Crystal; Space group; Case; Method; Energy of formation [eV]
BaPd2GeAs; I4/mmm; neutral Ge-on-As antisite, 30-atom cell, from the pure elements; r²SCAN; 0.56
orthorhombic GaSI; Pmn21; neutral iodine vacancy defect (v_I), 36 atoms per supercell, pure elements as reference; r2SCAN+D3(BJ); 2.23